{"compound": "HfZr5Al6", "space_group": "No. 12", "system": "intermediate defect pair", "method": "PBEsol", "N(E) within ~0.4 eV of EF [states/eV per atom]": 0.793, "defect pairing energy (negative when pairing is favourable) [eV]": -0.004}
{"compound": "CoPt2(001)", "space_group": "No. 63", "system": "3.8 Å thick layer", "method": "PBEsol", "magnetic moment per atom [Bohr magnetons per atom]": 0.99}
{"compound": "TiPd2Zn", "space_group": "No. 139", "method": "HSE06", "bulk modulus [GPa]": 168}
{"compound": "Mg2CuAlSe4", "space_group": "No. 121", "system": "iron dopant on a magnesium site, sublattice concentration 1/8", "method": "GW (G₀W₀@r²SCAN)", "calculated maximum bandgap in the neighbourhood of the Fermi energy [eV]": 1.385, "calculated energy gap between occupied and unoccupied states [eV]": 1.385}
{"compound": "MgMoF6", "space_group": "No. 12", "system": "atomically thin sheet, layer count 2", "method": "r²SCAN+D3(BJ)-ATM", "EA [eV]": 6.05}
{"compound": "Ta2Si", "space_group": "I4/mcm", "system": "Mo substituting for Si, 1 in 8", "method": "r²SCAN", "N(E) within ~0.4 eV of EF [states/eV per atom]": 0.661}
{"compound": "ThOI2", "space_group": "No. 160", "system": "atomically thin sheet, 1L nanosheet", "method": "r²SCAN+D3(BJ)", "formation energy from the elements [eV/atom]": -2.63}
{"compound": "D1a WNi4(101)", "system": "6.0 Å thick layer", "method": "HISS", "calculated electronic band gap [eV]": 0.00}
{"compound": "HgMnO3", "space_group": "No. 148", "method": "HSE06", "calculated maximum bandgap in the neighbourhood of the Fermi energy [eV]": 2.637, "calculated energy gap between occupied and unoccupied states [eV]": 2.637, "largest local magnetic moment (spin contribution) [Bohr magnetons]": 2.767}
{"compound": "CrMnPd6", "space_group": "No. 123", "system": "cobalt dopant on a chromium site, sublattice concentration 1/4", "method": "r²SCAN", "substitutional energy [eV]": 0.42}
{"compound": "InNiSb", "space_group": "No. 216", "method": "PBEsol", "formation energy from the elements [eV/atom]": -0.18}
{"compound": "Ca3Ni2Zn2Sb4", "space_group": "No. 164", "system": "mercury dopant on a zinc site, sublattice concentration 1/6", "method": "HSE06", "substitutional energy [eV]": 0.59}
{"compound": "Sn2TeS6", "space_group": "No. 162", "system": "atomically thin sheet, 1L nanosheet", "method": "HSE06+D3", "average nearest-neighbor distance [Å]": 2.572, "distance between the outermost atomic planes [Å]": 2.945, "lattice parameter a [Å]": 6.398}
{"compound": "Cu2MoCl6", "space_group": "No. 146", "system": "atomically thin sheet, 1L nanosheet", "method": "r²SCAN", "remark": "doubtful: it includes the strain energy of another functional's geometry", "formation energy from the elements [eV/atom]": -0.88}
{"compound": "Cd6S5Se", "space_group": "No. 10", "method": "vdW-DF2", "calculated energy gap between occupied and unoccupied states [eV]": 0.000}
{"compound": "Ca4BiTe2Br(100)", "space_group": "No. 139", "system": "6.3 Å thick layer", "method": "HISS+SOC", "calculated minimum direct band gap [eV]": 2.128}
{"compound": "Rb2MgCl2I2(100)", "space_group": "No. 139", "system": "12.7 Å thick layer", "method": "mBEEF", "calculated electronic band gap [eV]": 3.91}
{"compound": "Y3RhPd2InSn2(010)", "space_group": "No. 38", "system": "13.3 Å thick layer", "method": "r²SCAN", "work function [eV]": 3.35}
{"compound": "ScCuSe2", "space_group": "P3m1", "system": "Ni substituting for Cu, 1 in 9", "method": "r²SCAN", "calculated maximum bandgap in the neighbourhood of the Fermi energy [eV]": 0.713, "calculated energy gap between occupied and unoccupied states [eV]": 0.000}
{"compound": "MgZn3Si2O8", "space_group": "No. 44", "system": "lithium dopant on a magnesium site, sublattice concentration 1/4", "method": "LDA", "remark": "doubtful: it includes the strain energy of another functional's geometry", "substitutional energy [eV]": 2.63}
{"compound": "Ge8S3Se5", "space_group": "No. 1", "system": "neutral interstitial oxygen atom, pure-element reservoirs, 32-atom supercell", "method": "HSE06", "remark": "doubtful: it includes the strain energy of another functional's geometry", "E_form [eV]": -0.42}
{"compound": "Mn3TeO8", "space_group": "No. 12", "method": "optB86b-vdW", "remark": "not the ground state; doubtful: the cell may not be fully relaxed", "largest local magnetic moment (spin contribution) [Bohr magnetons]": 3.295}
{"compound": "Al6SbPAs4", "space_group": "No. 8", "method": "GFN1-xTB (tight binding)", "aggregate shear-wave velocity VS [km s⁻¹]": 2.706, "Debye temperature from elastic wave velocities [K]": 321.4}
{"compound": "TaW2S6", "space_group": "No. 8", "method": "r²SCAN+D3(BJ)", "lattice parameter a [Å]": 12.29, "b-axis lattice constant [Å]": 3.229, "lattice parameter c [Å]": 9.617}
{"compound": "scandium orthovanadate", "space_group": "No. 63", "method": "r²SCAN", "formation energy from the elements [eV/atom]": -3.16}
{"compound": "Hg3Zn3S4Se2", "space_group": "No. 25", "system": "antimony dopant on a sulfur site (site 1 of 4), sublattice concentration 1/8", "method": "HISS", "largest local magnetic moment (spin contribution) [Bohr magnetons]": 0.282}
{"compound": "V6WO12", "space_group": "R-3", "system": "neutral W-on-V antisite, 38-atom cell", "method": "r²SCAN", "remark": "doubtful: the average over energy may be far from the value at the Fermi level itself, and can even change the other way", "N(E) within ~0.4 eV of EF [states/eV per atom]": 0.216, "electron spin polarization in an energy window around EF [%]": 70.09}
{"compound": "MgPd6Ga8", "system": "(10-11) film, about 12 Å thick (on the ordered crystal's own axes)", "method": "PBEsol", "N(E) within ~0.2 eV of EF [states/eV per atom]": 0.305}
{"compound": "damiaoite (PtIn2)", "system": "vanadium dopant on a platinum site, sublattice concentration 1/8", "method": "r²SCAN+D3(BJ)-ATM", "substitutional energy [eV]": 3.07}
{"compound": "InGa2BAs4", "space_group": "No. 160", "method": "SevenNet-l3i5 (machine-learned potential)", "shear modulus (VRH average) [GPa]": 21.34, "polycrystalline Young's modulus (Hill) [GPa]": 57.18, "c11 [GPa]": 80.74, "c12 [GPa]": 48.11, "c13 [GPa]": 38.83, "c33 [GPa]": 128.5}
{"compound": "Mo2Zn", "system": "(10-10)-oriented film, around 12 Å thick, {211} surface in the parent cubic setting, substitutional W on the outermost Mo sites", "method": "PBEsol", "N(E) within ~0.2 eV of EF [states/eV per atom]": 0.759}
{"compound": "WMoS2Te2", "space_group": "P2/m", "system": "sheet, 1 layer", "method": "r²SCAN+D3(BJ)", "energy of cleavage [J m⁻²]": 0.46}